Q: What does r²SCAN+D3(BJ) give for tetragonal GeSeS (P-4m2)?
A: The mean atomic volume is 24 A^3/atom.

Q: What does DFT-PBEsol give for tetragonal Sc₄WMn₅ (P4/mmm) (spins alternating (100) planes)?
A: The volumetric mass density is 7.067 g/cm^3 and the average nearest-neighbor distance is 2.675 Å.

Task: estimate the PBEsol+DMFT result for trigonal SrCoAlO₆ (P-31c).
Answer: largest long-lived d-shell local moment in the paramagnetic state 0.863 μ_B and instantaneous d-shell moment (maximum over sites) 1.867 μ_B

Experiment gives VO (face-centred cubic, Fm-3m) a formation enthalpy of -431.8 kJ/mol (298 K).
Task: estimate the DFT-HSE06 result for rhombohedral VO (R-3m) (started as R-3m).
Answer: E_f -1.7 eV atom⁻¹

Q: What does PET-MAD-S 1.6 (machine-learned potential) give for α-NbO2 (I41/a) (remark: without LO-TO splitting)?
A: The top zone-centre optical mode is 736 cm^-1.

Task: estimate the DFT-r2SCAN result for triclinic Al₅GaAs₅Se (P1).
Answer: E_f -0.3 eV atom⁻¹

Q: What does RPA@PBEsol give for tetragonal Co₂Ru₂GeSi (P4mm) (remark: doubtful: it includes the strain energy of another functional's geometry)?
A: The E_f is 0.1 eV atom⁻¹.

Task: estimate the DFT (LDA) result for AuCl3 (P21/c) (-1% biaxial strain in the (001) plane).
Answer: electron band mass 2.31 m0

Q: What does PET-OMat-S (machine-learned potential) give for HfTa2AlC3 (R3m)?
A: The elastic constant C44 is 46.93 GPa, the ν_VRH is 0.305, the vL (polycrystal) is 5.260 km/s, the transverse elastic wave velocity in the polycrystal is 2.788 km/s and the Debye temperature (elastic) is 399.7 K.

Q: What does DFT-PBEsol give for Ru3Co2Si5 (R-3m)?
A: The E_f is -0.6 eV atom⁻¹.

Q: What does PET-OMat-S (machine-learned potential) give for rhombohedral Ca₄LiSn₂ (R-3m)?
A: The lowest q = 0 optical phonon frequency ν_opt (minus sign if imaginary) is 67.06 cm^-1.

Task: estimate the DFT-PBEsol result for Ca2PdAu3In2 (P3m1) (at 2 GPa).
Answer: mean atomic volume 21 A^3/atom

Q: What does DFT-PBEsol give for hexagonal PuBr₃ (P6₃/m)?
A: The total magnetic moment per atom is 1.2 μB/atom.

Task: estimate the DFT-r2SCAN result for rhombohedral B₂Al₅P₇ (R3m) (at 2 GPa).
Answer: calculated direct band gap 1.481 eV

Q: What does DFT-r2SCAN give for MgGa2Se2S2 (C2)?
A: The volumetric mass density is 3.881 g/cm^3, the average nearest-neighbor distance is 2.354 Å, the unit-cell edge length a is 12.70 Å, the unit-cell parameter b is 5.303 Å, the c is 5.363 Å and the β (conventional cell) is 113.9 deg.

Task: estimate the DFT-r2SCAN result for rhombohedral Cd₅Hg₂Se₇ (R3m).
Answer: volumetric mass density 6.173 g/cm^3, average nearest-neighbor distance 2.662 Å, unit-cell edge length a 4.354 Å, c 74.52 Å and mean Se-site bond distance (CN = 4) 2.665 Å